Calculated properties

With HSE, we obtain for Rh_Hf in monoclinic HfO₂ (#14) (charge -2, spin 1/2, about C1 symmetry, nucleus: O with 2 Hf at 1.99 to 2.09 Å and 1 Rh at 2.02 Å, 2.02 Å from the atom with the most spin) an isotropic ¹⁷O hyperfine coupling a of -3.67 MHz, an axial ¹⁷O hyperfine coupling b (A∥ = a + 2b) of -0.62 MHz, a quadrupole coupling eQVzz/h of ¹⁷O of -3.28 MHz, a field-gradient asymmetry η of 0.29, a net spin on the atom (in its Voronoi cell) of -0.001 electrons and a net p spin on the atom (in its PAW sphere) of -0.001 electrons.